First-principles data

Calculations on an O vacancy with added S near the interface of amorphous SiO2 on amorphous InGaZnO4 (6.4 Å into the amorphous InGaZnO4 from interface 1) with TASK (remark: one site in one model; shallow levels aren't counted; the passivant doesn't stay bonded at the defect; includes a wider rearrangement of the stack; a more oxidized form may be more stable) yield a q(E_F = E_VBM), a-InGaZnO₄ of 6 e and a stable charge state at the CBM of amorphous InGaZnO₄ of 0.00 e.
With harmonic transition-state theory on optB88-vdW//rev-vdW-DF2, we obtain for conversion of the ring species cyclo[CCH₂CHCHCH]* to cyclo[CCHCHCHCH]* with release of H* onto Hf/N-terminated HfN(100) (remark: the same calculation in rev-vdW-DF2 missed its lab check on barriers) a log10 of the forward rate constant in s⁻¹ at 200 °C of 6.1, a log10 of the forward rate constant in s⁻¹ at 300 °C of 7.4, a log10 of the forward rate constant in s⁻¹ at 400 °C of 8.3 and a log10 k_b (s⁻¹ per site, unit coverages) at 300 °C of -3.5.
With PBEsol, we obtain for the band of the Mo-O stretch of O bonded to Mo (one mode per cell) at the reacting site before the step O-MoOCl3* + H → O-MoOCl2* + HCl (earlier: MoOCl4 binds at O-H and loses Cl as HCl) on α-cristobalite SiO2(101) with 4.9 single silanols per nm² (1.6 nm² cell) (remark: not checked against measurements) an out-of-plane IR intensity per cell of 11 km/mol.
Calculations on the step CH₃CH₂I* → CH₂CH₂I* + H* on hfac-precovered Ir(111) (1.9 hfac/nm²) (1.61 nm² cell, hfac: hexafluoroacetylacetonate) with r2SCAN+rVV10//rev-vdW-DF2 (remark: the same calculation in rev-vdW-DF2 missed its lab check on clean surfaces' barriers; the clean surface's cell may differ in width) yield a coverage-induced shift of the transition-state energy from its clean-surface value, both relative to the gas phase of 0.42 eV.
With r2SCAN ΔSCF on r2SCAN+rVV10 geometries, we obtain for a C atom (in C6H18N3Sn; bonded to 3 H and N; C-N 1.45 Å; one of 4 alike) of reacted Sn(NMe2)4 (split into C6H18N3Sn (on In) and C2H6N (on P)) on bare InP (110) substrate (adsorption density 0.68 nm⁻²) (remark: its lab check passed, but had no case like this; other products may be lower) a BE(C 1s) relative to E_vac of the surface prior to adsorption (single-line experimental calibration) of 290.28 eV.
With HISS, we obtain for the oxygen interstitial (O_i) in the vicinity of the bixbyite In₂O₃(001)–amorphous Al₂O₃ interface (7.5 Å into the bixbyite In2O3 from interface 1, bonded to 1 In + 2 O at charge +2, bonded to 4 In at charge -2) (remark: one site in one model; shallow levels aren't counted; the defect moves or rebonds away from this site; its depth differs with its charge) a stable charge state with the Fermi level at the valence band maximum of bixbyite In₂O₃ of 2 e and an energetically favored defect charge for a Fermi energy at the bottom of the bixbyite In₂O₃ conduction band of -2 e.
With rev-vdW-DF2, we obtain for the reaction CCCC* → CCC* + C* on Al/Ru-terminated RuAl(110) (remark: this method missed its lab check) an E_a from the adsorbed reactant of 1.28 eV.
With HSE06, we obtain for an indium–oxygen divacancy (VIn–VO) in bixbyite In₂O₃ (In site in a shell of 6 O, mean radius 2.19 Å, charge states +2 and +1 with net moments of 1 μB and 0 μB respectively) (remark: one charge is never the lowest (negative U); a lower electronic state was found; the host also self-traps holes; such energies were too low in their lab check) a vertical PL energy, valence band hole captured by the defect at q = +1 of 0.21 eV.
Calculations on the reaction 5 TiI₄(g) + 23 SiCl₄(g) + 16 H₂(g) -> Ti₅Si₃(s) + 20 SiCl₃I(g) + 32 HCl(g), per formula unit of Ti₅Si₃ with RPBE//rev-vdW-DF2 (remark: this method missed its lab check, putting depositions too far uphill) yield an electronic energy of reaction of 26.80 eV, a ΔG_rxn (200 °C, each gas at 1 bar) of 19.61 eV, a ΔG_rxn (300 °C, each gas at 1 bar) of 18.09 eV and a ΔG_rxn (400 °C, each gas at 1 bar) of 16.60 eV.
With r2SCAN on HSE06 geometries, we obtain for W on Ga's site in zinc-blende GaAs (F-43m) (charge 0, spin 1/2, about D2d symmetry, nucleus: As with 4 Ga at 2.45 to 2.46 Å, 6.17 Å from the atom with the most spin, mean of 4 alike) (remark: the ground state is unsure; the isotropic part lacks core polarization; in a test radical the isotropic part was over 25% off the all-electron value) a ⁷⁵As isotropic hyperfine coupling constant a_iso of 10.6 MHz and a ⁷⁵As anisotropic hyperfine constant b (A∥ = a + 2b) of 1.75 MHz.
With ωB97M-V/SMD//B3LYP-D4, we obtain for the aqueous cleavage of the Si-Si bond of SiF3-SiH(SiH3)2 (a cluster model of silicon) by F⁻ (3 further explicit waters, etchant at 1 mol/L, associative path) (remark: this method missed its lab check; no saddle was found, so a constrained structure stands in for it) an electronic energy of TS1 (Si–F bond formation) relative to the isolated reactants of -37.7 kJ mol⁻¹.
With r²SCAN, we obtain for an In atom (neighbours O at 2.04, 2.11, 2.23, 2.23 and 2.36 Å; H at 1.78 Å; nearest metal Ga at 3.09 Å; 1.78 Å from the defect) at interstitial H (charge -1; as H on metal; nearest metals In at 1.8 Å, In at 2.2 Å, Zn at 2.8 Å, In at 3.2 Å and Ga at 3.4 Å) in amorphous In-Ga-Zn-O (In:Ga:Zn = 3:2:1) (remark: not checked against measurements; a learned potential made the glass; usually not the lowest form at this charge; without the cell's charged background, about 0.2 eV higher per unit of positive charge; with the core hole its sign may differ) an initial-state In 1s core-level shift (CLS) from the mean In binding energy in the defect-free film of -0.66 eV and an initial-state In 1s core-level binding energy shift relative to the same atom in the defect-free structure of -0.48 eV.
With HSE06 ΔSCF on r2SCAN+rVV10 geometries, we obtain for a C atom (bonded to 2 H, C and Al; C-C 1.54 Å, C-Al 2.01 Å) of intact adsorbed AlEt3 on amorphous HfO₂ with 6.7 F atoms/nm² (adsorption density 0.84 nm⁻²) (remark: not checked against measurements; one small patch, and a learned potential made the glass; the surface is metastable, as it has a lower form) a C 1s BE shift from C bound to 2 H, C and Al in gas-phase TEAl of -0.49 eV.
Calculations on a C atom (in C3H9Si; bonded to 3 H and Si; one of 3 alike) of reacted SiMe3Cl (split into C3H9Si (on O) and Cl (on Al)) on bare α-Al2O3(1-102) (coverage 0.82 per nm²) with r2SCAN ΔSCF on r2SCAN+rVV10 geometries (remark: its lab check passed, but had no case like this; other products may be lower) yield a BE(C 1s) relative to E_vac of the surface prior to adsorption (single-line experimental calibration) of 289.55 eV.
Calculations on one Pt adatom on a θ-TaN(0001) slab whose next N layer is wholly NH with r2SCAN+rVV10 (remark: this method missed its lab check on metal adatoms; the program warned about an electronic state; the slab's magnetism may be an artefact; an idealized termination) yield an E_b of the adatom relative to the free atom (negative = bound) of -1.996 eV.
With r²SCAN, we obtain for an O atom (bonded to 2 In and 2 Zn; 3.69 Å from the defect) at an O vacancy with one H 2.1 Å away (charge -1; as H on metal; the missing O was bonded to 2 Ga and 1 Zn; the metals nearest to the vacant site are Ga at 1.4 Å, Ga at 1.4 Å, Zn at 2.1 Å, In at 3.1 Å and Zn at 3.1 Å) in amorphous In-Ga-Zn-O (In:Ga:Zn = 1:1:2) (remark: not checked against measurements; a learned potential made the glass; metals trap two of the electrons, and in HSE06 such forms are almost never as stable as charge +1; without the cell's charged background, about 0.2 eV higher per unit of positive charge; with the core hole its sign may differ) an initial-state O 1s core-level shift (CLS) from the mean O binding energy in the defect-free film of -0.22 eV and an initial-state O 1s core-level binding energy shift relative to the same atom in the defect-free structure of -0.11 eV.